Calculated properties

compound & space group & system & method & result \\
\hline
potassium cuprate(III) & #63 & - & r2SCAN meta-GGA & mean discharge potential against lithium with a lower cut-off of 1.5 V 2.13 V; specific capacity for lithium down to 1.5 V 531 mAh/g; ΔV/V (Li half-cell, discharged to 1.5 V) 15 %; proportion of total capacity available from complete Cu reduction 100 % \\
BiSc(BO3)2 & #148 & - & r2SCAN meta-GGA & mean discharge potential against lithium with a lower cut-off of 1.5 V 2.41 V; specific capacity for lithium down to 1.5 V 216 mAh/g; ΔV/V (Li half-cell, discharged to 1.5 V) 33 %; proportion of total capacity available from complete Bi reduction 100 % \\
Ag2SnF7 & #15 & metal: Li, role: cathode & r2SCAN+rVV10 & mean discharge potential against lithium with a lower cut-off of 1.5 V 3.52 V; specific capacity for lithium down to 1.5 V 401 mAh/g; ΔV/V (Li half-cell, discharged to 1.5 V) 37 % \\
NaBiO2 & #15 & - & r2SCAN meta-GGA & mean discharge potential against lithium with a lower cut-off of 1.5 V 1.69 V; specific capacity for lithium down to 1.5 V 406 mAh/g; ΔV/V (Li half-cell, discharged to 1.5 V) 68 %; proportion of total capacity available from complete Bi reduction 75 % \\